Relaxed structures from a DFT study of Mn on Al's site at the Al core of the perfect 60° dislocation in AlAs (F-43m)

They can include metastable forms and reference structures, such as a clean host or a free molecule. Learned potentials proposed many of the starting structures, and made any amorphous part.

The defect in the dipole's cell (Al287As288Mn, charge -3, net moment 5 μB), relaxed in r2SCAN:
576
Lattice="18.933 -19.7561 -0.9002 22.6942 19.7561 0.4501 0 0 16.0645" pbc="T T T"
As 24.822 -0.42 -0.265
As 23.008 -3.706 -0.023
Al 18.328 -2.872 -0.031
Al 25.319 -2.854 -0.024
As 20.874 -6.993 0.144
Al 23.184 -6.167 0.113
As 16.087 -3.746 0.066
As 30.243 -3.445 0.09
As 20.666 -16.873 0.21
Al 23.035 -16.039 0.206
As 23.2 -13.57 0.229
Al 25.559 -12.773 0.237
As 25.611 -10.286 0.209
Al 20.933 -9.455 0.21
Al 27.953 -9.438 0.24
As 27.951 -6.936 0.167
Al 16.262 -6.191 0.218
Al 30.275 -5.952 0.212
Al 16.136 -16.052 0.268
As 16.29 -13.594 0.33
Al 18.587 -12.749 0.264
As 18.629 -10.29 0.264
Al 14.062 -9.494 0.391
As 14.006 -7.063 0.397
Al 11.624 -3.011 0.424
Mn 32.794 -2.715 0.412
As 11.12 -0.63 0.352
As 11.778 -10.306 0.52
Al 9.458 -6.379 0.628
As 33.773 -0.367 0.622
As 40.5 -0.438 0.606
Al 36.039 0.441 0.609
As 7.138 -7.059 0.74
As 9.451 -3.993 0.754
As 36.544 2.868 0.787
Al 5.166 -2.839 0.889
Al 34.474 7.033 0.907
Al 32.151 3.938 0.974
As 32.161 6.35 1.018
As 5.753 -0.424 1.082
Al 8.19 0.343 1.079
Al 1.226 0.444 1.052
As 8.857 2.762 1.13
Al 29.839 10.28 1.123
Al 30.286 0.868 1.163
As 29.863 3.265 1.23
Al 11.361 3.473 1.245
As 11.333 6.018 1.225
Al 27.572 7.101 1.229
As 13.674 9.466 1.233
As 27.531 9.525 1.233
As 25.327 6.176 1.321
Al 13.665 6.95 1.294
As 20.683 9.449 1.333
Al 16.023 10.296 1.304
Al 22.991 10.29 1.31
As 16.085 12.772 1.299
As 23.046 12.751 1.333
Al 18.44 13.582 1.345
Al 25.349 13.616 1.296
As 16.252 2.846 1.426
Al 25.488 3.718 1.375
As 18.415 6.153 1.37
Al 20.727 6.985 1.367
As 18.653 16.042 1.399
As 25.539 16.071 1.372
Al 21.021 16.885 1.41
As 14.415 -0.523 1.524
As 23.226 2.859 1.478
Al 18.567 3.686 1.46
Al 16.66 0.394 1.628
As 21.356 -0.437 1.718
Al 23.631 0.415 1.704
As 28.256 -0.352 1.754
As 19.511 -3.713 2
As 26.58 -3.656 2.03
Al 21.794 -2.876 1.957
Al 28.917 -2.735 2.028
As 24.389 -6.981 2.136
Al 19.698 -6.169 2.145
Al 26.717 -6.126 2.15
Al 14.914 -2.913 2.055
Al 19.545 -16.039 2.227
Al 22.047 -12.743 2.238
As 22.1 -10.275 2.22
Al 24.43 -9.454 2.208
As 17.417 -7.015 2.226
As 31.484 -6.864 2.245
As 17.223 -16.904 2.265
As 19.721 -13.576 2.265
As 29.126 -10.315 2.264
Al 17.481 -9.467 2.277
Al 15.173 -12.755 2.351
As 15.198 -10.31 2.384
Al 12.859 -6.269 2.422
Al 33.876 -6.084 2.405
As 12.738 -3.849 2.414
As 34.063 -3.638 2.441
Al 10.623 -9.542 2.549
Al 36.451 -2.867 2.517
Al 32.52 0.67 2.467
As 10.6 -7.135 2.611
As 37.067 -0.444 2.627
Al 39.413 0.413 2.627
Al 6.05 -6.215 2.771
Al 8.448 -3.104 2.8
Al 35.47 3.757 2.802
As 6.136 -3.779 2.874
As 33.192 3.022 2.935
As 35.578 6.196 2.893
As 9.019 -0.731 3.102
As 2.312 -0.407 3.054
Al 4.685 0.444 3.087
As 5.246 2.876 3.112
Al 7.678 3.634 3.135
Al 31.013 7.096 3.051
As 30.991 9.513 3.111
Al 28.76 3.952 3.234
As 7.789 6.126 3.152
As 28.705 6.365 3.242
Al 10.163 6.918 3.215
Al 12.511 10.37 3.218
As 12.666 2.736 3.285
As 14.886 6.136 3.322
Al 24.182 7.002 3.33
As 17.196 9.447 3.319
As 24.126 9.458 3.313
Al 19.526 10.276 3.34
Al 26.407 10.328 3.254
As 19.594 12.741 3.349
As 26.437 12.767 3.292
Al 21.921 13.583 3.35
Al 13.133 0.271 3.432
As 26.6 2.911 3.414
Al 14.995 3.65 3.396
As 21.892 6.159 3.382
Al 17.221 6.973 3.365
As 22.136 16.042 3.408
Al 24.469 16.919 3.394
As 19.773 2.859 3.491
Al 22.061 3.7 3.469
As 17.882 -0.439 3.682
Al 20.157 0.411 3.688
Al 27.072 0.492 3.681
As 24.822 -0.418 3.759
As 23.012 -3.702 3.998
Al 18.327 -2.873 3.986
Al 25.323 -2.852 3.993
Al 23.187 -6.164 4.13
As 16.086 -3.748 4.083
As 30.355 -3.414 4.114
As 20.669 -16.871 4.227
Al 23.038 -16.036 4.222
As 23.203 -13.566 4.245
As 25.62 -10.275 4.224
Al 20.932 -9.455 4.227
As 20.876 -6.992 4.161
As 27.972 -6.912 4.179
Al 16.26 -6.193 4.234
Al 30.315 -5.959 4.224
Al 16.111 -16.066 4.277
As 16.279 -13.604 4.345
Al 18.58 -12.755 4.279
Al 25.564 -12.766 4.253
As 18.627 -10.293 4.28
Al 27.964 -9.425 4.253
Al 14.059 -9.497 4.407
As 14.004 -7.067 4.413
Al 11.624 -3.011 4.441
Al 32.932 -2.743 4.407
As 11.122 -0.631 4.369
As 11.774 -10.313 4.537
Al 9.458 -6.379 4.645
As 40.507 -0.44 4.621
As 33.494 -0.311 4.557
Al 35.911 0.423 4.595
As 7.139 -7.06 4.757
As 9.451 -3.994 4.77
As 36.503 2.847 4.791
Al 5.168 -2.84 4.906
Al 34.473 7.025 4.921
Al 32.176 3.923 4.966
As 32.158 6.334 5.036
As 5.757 -0.425 5.098
Al 8.192 0.342 5.095
Al 1.232 0.446 5.068
As 8.858 2.761 5.146
Al 29.841 10.28 5.141
As 29.903 3.155 5.197
As 11.333 6.018 5.241
As 13.674 9.465 5.244
Al 11.361 3.472 5.261
As 25.321 6.188 5.345
Al 13.666 6.949 5.308
Al 27.566 7.112 5.255
As 20.684 9.447 5.349
As 27.53 9.533 5.257
Al 16.026 10.283 5.321
Al 22.992 10.288 5.328
As 23.049 12.749 5.349
As 16.094 12.758 5.31
Al 25.351 13.614 5.317
As 16.252 2.846 5.442
Al 25.465 3.736 5.411
As 18.415 6.151 5.386
Al 20.727 6.983 5.385
Al 18.449 13.577 5.36
As 18.676 16.038 5.413
As 25.541 16.069 5.388
Al 21.039 16.882 5.429
As 14.414 -0.525 5.54
As 23.215 2.861 5.499
Al 18.567 3.686 5.476
Al 16.659 0.393 5.645
As 21.356 -0.437 5.736
As 28.261 -0.368 5.741
Al 23.627 0.42 5.724
As 19.512 -3.713 6.018
As 26.622 -3.647 6.04
Al 21.795 -2.876 5.976
Al 30.247 0.921 6.014
Al 14.912 -2.915 6.071
Al 28.983 -2.757 6.066
Al 19.538 -16.039 6.239
As 22.104 -10.272 6.236
Al 24.435 -9.449 6.223
As 17.417 -7.015 6.242
As 24.4 -6.972 6.152
Al 19.699 -6.169 6.161
Al 26.733 -6.123 6.166
As 17.209 -16.904 6.274
As 19.719 -13.576 6.28
Al 22.047 -12.741 6.252
As 29.126 -10.314 6.279
Al 17.481 -9.467 6.293
As 31.485 -6.876 6.266
Al 15.175 -12.755 6.368
As 15.197 -10.311 6.401
Al 12.857 -6.272 6.438
Al 33.874 -6.119 6.403
As 12.736 -3.852 6.43
As 34.043 -3.641 6.445
Al 36.476 -2.864 6.516
Al 10.623 -9.546 6.567
As 10.599 -7.139 6.628
As 37.018 -0.434 6.6
Al 39.393 0.416 6.617
Al 32.666 0.666 6.693
Al 6.05 -6.217 6.789
Al 8.447 -3.106 6.816
Al 35.497 3.763 6.825
As 6.136 -3.781 6.891
As 35.579 6.198 6.912
As 33.209 3.048 6.958
As 9.018 -0.732 7.119
As 2.32 -0.406 7.066
Al 4.69 0.445 7.102
As 5.248 2.877 7.127
Al 31.024 7.09 7.072
As 30.991 9.506 7.127
Al 7.679 3.635 7.151
Al 28.787 3.916 7.227
As 7.79 6.127 7.167
As 28.724 6.33 7.241
Al 10.164 6.917 7.23
Al 12.514 10.354 7.234
As 12.665 2.735 7.301
As 14.885 6.133 7.337
As 17.198 9.439 7.334
As 24.125 9.459 7.334
Al 26.408 10.323 7.281
As 26.438 12.763 7.314
Al 13.131 0.269 7.448
As 26.613 2.905 7.424
Al 14.994 3.648 7.412
As 21.891 6.159 7.402
Al 17.221 6.966 7.382
Al 24.179 7.004 7.357
Al 19.527 10.271 7.356
As 19.598 12.736 7.364
Al 21.925 13.579 7.365
As 22.146 16.038 7.426
Al 24.476 16.921 7.41
As 19.771 2.858 7.51
Al 22.058 3.7 7.495
As 17.881 -0.439 7.698
Al 20.156 0.411 7.706
Al 27.073 0.486 7.715
As 24.83 -0.428 7.772
As 23.024 -3.702 8.01
Al 18.324 -2.873 8.002
Al 25.343 -2.862 8.013
Al 23.192 -6.165 8.146
As 16.084 -3.749 8.099
As 20.665 -16.87 8.238
Al 23.036 -16.035 8.235
As 25.621 -10.274 8.24
Al 20.934 -9.454 8.243
As 20.88 -6.99 8.176
As 27.976 -6.912 8.199
Al 16.258 -6.194 8.25
As 30.366 -3.42 8.159
Al 16.119 -16.063 8.3
As 23.203 -13.565 8.259
Al 18.582 -12.753 8.296
Al 25.564 -12.766 8.268
As 18.629 -10.292 8.296
Al 27.967 -9.427 8.272
Al 30.322 -5.976 8.253
As 16.281 -13.603 8.363
Al 14.058 -9.5 8.424
As 14.002 -7.069 8.429
Al 32.927 -2.76 8.448
As 11.121 -0.634 8.385
Al 11.623 -3.015 8.457
As 11.772 -10.317 8.554
As 40.501 -0.437 8.61
Al 35.995 0.417 8.642
Al 9.456 -6.383 8.662
As 33.617 -0.369 8.669
As 7.137 -7.067 8.774
As 9.449 -3.997 8.787
As 36.512 2.85 8.818
Al 5.17 -2.838 8.922
Al 34.473 7.02 8.945
Al 32.176 3.913 9.014
As 5.758 -0.424 9.114
Al 8.194 0.342 9.112
Al 1.231 0.447 9.071
As 32.159 6.325 9.06
As 8.858 2.761 9.162
As 29.905 3.13 9.222
Al 29.84 10.272 9.159
Al 11.361 3.471 9.277
As 11.333 6.018 9.257
Al 13.666 6.944 9.325
Al 27.587 7.065 9.277
As 13.675 9.46 9.263
As 27.537 9.497 9.27
Al 16.026 10.28 9.33
Al 22.989 10.289 9.346
As 16.095 12.76 9.318
Al 25.349 13.62 9.331
Al 25.485 3.725 9.441
As 18.413 6.148 9.403
As 25.328 6.178 9.361
Al 20.724 6.982 9.404
As 20.682 9.446 9.367
As 23.048 12.749 9.367
Al 18.453 13.572 9.371
As 18.669 16.036 9.422
As 25.543 16.073 9.405
Al 21.039 16.884 9.437
As 16.25 2.845 9.459
As 23.228 2.857 9.515
Al 18.565 3.683 9.495
As 14.412 -0.526 9.556
As 21.362 -0.437 9.748
Al 16.657 0.392 9.661
Al 23.637 0.416 9.748
As 28.278 -0.376 9.766
As 19.511 -3.713 10.029
Al 21.794 -2.877 9.988
Al 30.294 0.88 10.009
As 26.624 -3.651 10.063
Al 14.911 -2.916 10.087
Al 28.987 -2.765 10.12
Al 24.436 -9.45 10.241
As 24.401 -6.974 10.168
Al 19.698 -6.169 10.176
Al 26.733 -6.126 10.19
As 17.22 -16.902 10.294
Al 19.545 -16.037 10.256
As 19.722 -13.575 10.296
Al 22.049 -12.74 10.269
As 22.104 -10.272 10.252
As 29.125 -10.318 10.297
Al 17.48 -9.468 10.309
As 17.416 -7.016 10.257
As 31.485 -6.888 10.291
Al 15.174 -12.757 10.387
As 15.196 -10.313 10.417
Al 33.876 -6.143 10.423
As 12.736 -3.854 10.447
As 34.055 -3.674 10.447
Al 12.856 -6.274 10.454
Al 36.484 -2.87 10.539
Al 10.621 -9.55 10.585
As 10.598 -7.143 10.644
As 37.092 -0.451 10.623
Al 39.438 0.414 10.632
Al 32.693 0.649 10.746
Al 6.049 -6.215 10.802
Al 8.447 -3.105 10.832
As 6.135 -3.779 10.907
Al 35.494 3.757 10.857
As 35.579 6.193 10.934
As 33.207 3.038 10.999
As 9.018 -0.732 11.136
As 2.312 -0.404 11.077
Al 4.685 0.445 11.115
As 5.245 2.877 11.141
Al 31.021 7.079 11.1
As 30.989 9.497 11.144
Al 7.678 3.634 11.166
As 7.788 6.126 11.183
Al 10.162 6.914 11.246
As 12.665 2.735 11.317
Al 28.824 3.847 11.328
As 28.736 6.278 11.267
As 17.197 9.44 11.347
As 24.124 9.456 11.347
Al 12.513 10.346 11.254
Al 26.406 10.325 11.28
As 26.437 12.765 11.322
As 26.624 2.882 11.449
Al 14.993 3.647 11.428
As 14.885 6.133 11.355
As 21.891 6.157 11.416
Al 17.22 6.967 11.396
Al 24.18 6.999 11.372
Al 19.525 10.273 11.372
As 19.595 12.739 11.38
Al 21.922 13.583 11.381
As 22.142 16.042 11.438
Al 24.473 16.922 11.424
Al 13.132 0.269 11.465
As 19.773 2.858 11.525
Al 22.063 3.697 11.51
As 17.881 -0.44 11.711
Al 20.157 0.41 11.719
As 24.834 -0.431 11.788
Al 27.092 0.459 11.764
As 23.009 -3.707 12.02
Al 18.326 -2.874 12.017
Al 25.324 -2.867 12.028
As 16.085 -3.749 12.114
As 20.874 -6.994 12.191
As 27.973 -6.917 12.219
Al 23.185 -6.168 12.161
As 30.37 -3.429 12.185
As 20.67 -16.87 12.255
Al 16.121 -16.066 12.32
Al 23.038 -16.036 12.252
As 23.204 -13.566 12.276
Al 18.583 -12.755 12.312
Al 25.563 -12.768 12.285
As 18.627 -10.294 12.312
As 25.619 -10.278 12.257
Al 20.932 -9.456 12.258
Al 27.965 -9.429 12.29
Al 16.258 -6.195 12.265
Al 30.32 -5.973 12.276
As 16.284 -13.605 12.379
Al 14.055 -9.503 12.44
As 14.002 -7.071 12.445
As 11.121 -0.632 12.403
Al 11.624 -3.013 12.473
Al 32.97 -2.798 12.477
As 11.77 -10.323 12.57
As 33.714 -0.427 12.646
As 40.516 -0.439 12.637
Al 9.457 -6.38 12.677
Al 36.046 0.397 12.654
As 7.137 -7.061 12.787
As 9.451 -3.995 12.803
As 36.519 2.842 12.841
Al 5.165 -2.839 12.938
Al 34.463 7.013 12.965
As 5.75 -0.424 13.129
Al 8.188 0.342 13.127
Al 1.238 0.447 13.092
Al 32.138 3.883 13.058
As 32.151 6.305 13.081
As 8.856 2.761 13.178
Al 29.839 10.279 13.17
As 29.915 3.01 13.315
Al 11.36 3.47 13.294
As 11.331 6.015 13.273
Al 13.664 6.944 13.343
Al 27.575 7.094 13.265
As 13.673 9.459 13.283
As 27.531 9.519 13.269
Al 16.026 10.275 13.346
As 16.095 12.746 13.338
Al 25.348 13.616 13.345
As 18.413 6.153 13.419
As 25.329 6.171 13.371
Al 20.726 6.984 13.419
As 20.682 9.448 13.382
Al 22.99 10.29 13.36
As 23.045 12.752 13.382
Al 18.447 13.575 13.39
As 18.673 16.036 13.445
As 25.537 16.072 13.421
As 16.252 2.846 13.475
As 23.228 2.856 13.528
Al 18.567 3.686 13.51
Al 25.493 3.712 13.463
Al 21.038 16.884 13.454
As 14.415 -0.524 13.572
Al 16.66 0.393 13.676
As 21.357 -0.438 13.76
As 28.291 -0.41 13.769
Al 23.632 0.413 13.763
As 19.51 -3.714 14.046
Al 21.794 -2.877 14.005
As 26.572 -3.674 14.066
Al 14.914 -2.913 14.103
Al 28.917 -2.786 14.113
As 24.384 -6.988 14.183
Al 19.698 -6.169 14.192
Al 26.711 -6.139 14.204
As 17.226 -16.906 14.31
Al 19.547 -16.04 14.272
As 19.721 -13.577 14.312
Al 22.046 -12.745 14.285
As 22.098 -10.278 14.268
As 29.124 -10.319 14.315
Al 17.481 -9.467 14.325
Al 24.428 -9.459 14.256
As 17.416 -7.015 14.273
As 31.484 -6.877 14.313
Al 15.175 -12.756 14.401
As 15.197 -10.311 14.433
Al 33.88 -6.11 14.433
Al 12.859 -6.27 14.47
As 12.738 -3.85 14.462
As 34.056 -3.675 14.483
Al 36.447 -2.875 14.549
Al 30.248 0.825 14.519
Al 10.623 -9.542 14.598
As 10.601 -7.135 14.659
As 37.102 -0.458 14.659
Al 39.435 0.408 14.656
Al 32.737 0.567 14.688
Al 6.049 -6.215 14.818
Al 8.447 -3.105 14.848
As 6.135 -3.779 14.922
Al 35.477 3.754 14.875
As 35.582 6.193 14.947
As 33.205 3.005 15.013
As 2.309 -0.405 15.102
Al 4.683 0.444 15.135
Al 31.01 7.1 15.103
As 9.017 -0.731 15.151
As 5.245 2.876 15.159
Al 7.677 3.633 15.183
As 7.788 6.125 15.2
As 30.992 9.516 15.156
As 12.665 2.736 15.333
Al 28.798 3.948 15.262
As 28.706 6.364 15.263
Al 10.162 6.915 15.263
Al 26.409 10.322 15.296
Al 12.51 10.36 15.271
As 26.437 12.763 15.338
Al 14.994 3.649 15.445
As 14.886 6.135 15.372
As 21.894 6.158 15.43
Al 17.22 6.973 15.415
Al 24.184 7.001 15.38
As 17.194 9.447 15.37
As 24.126 9.457 15.36
Al 19.524 10.277 15.389
As 19.591 12.742 15.4
Al 21.918 13.585 15.398
Al 24.467 16.922 15.443
Al 13.132 0.27 15.48
As 19.773 2.859 15.54
As 26.641 2.87 15.456
Al 22.063 3.697 15.52
As 22.134 16.044 15.46
As 17.884 -0.438 15.728
Al 20.16 0.41 15.734
Al 27.112 0.422 15.741
